Computed values

orthorhombic Ni2(SeO3)ClF (space group P212121); r²SCAN; formation enthalpy: -1.2 eV per atom
trigonal Ca2YS3 (space group P-3m1); r2SCAN+rVV10; reflectance difference between polarizations at 1550 nm: 55 points
trigonal Zn2CoMn9N12 (space group P-3m1), (10-11) surface plane; r²SCAN; surface energy: 0.9 J/m^2
trigonal PbDyBi3Si3O13 (space group P3); r²SCAN; volume per atom: 14 Å³/atom
LiNiO2 (space group I41/amd); r2SCAN+U; compression modulus: 141 GPa
cubic strontium manganese trioxide (space group Pm-3m); r2SCAN+U with independent particles and r2SCAN+U's gap, where absorption reaches 1 per μm (remark: 0.46 eV above the gap); photon energy at α = 1 × 10⁴ cm⁻¹: 1.29 eV
tetragonal BeSiAs2 (space group P-4m2); r²SCAN; total magnetic moment per atom: 0.0 μ_B/atom
trigonal Pd5Zn5Sb (space group P3m1); r2SCAN+rVV10; formation enthalpy: -0.5 eV per atom